Simulation summary

Task: estimate the r²SCAN result for Ti2Cu3 (I4/mmm) (+1% (001) biaxial strain, out-of-plane dimension fixed).
Answer: DOS near EF (about ±0.2 eV) 0.547 states/eV per atom, spin polarization around the Fermi energy -16.64 % and largest atomic spin magnetic moment 0.524 Bohr magnetons